According to DD-PBE0 on HSE06 geometries, the complex formed by Ga at the Si position and an interstitial H atom in zincblende SiGe (an ordered alloy, charge -1, spin 1/2, about Cs symmetry, nucleus: Ge with 4 Si at 2.39 to 2.40 Å, 5.8 Å from the atom with the most spin, mean of 2 alike) (remark: this charge is never the stable one; probably depends on the cell's size) has a net spin on the atom (in its Voronoi cell) of 0.010 electrons.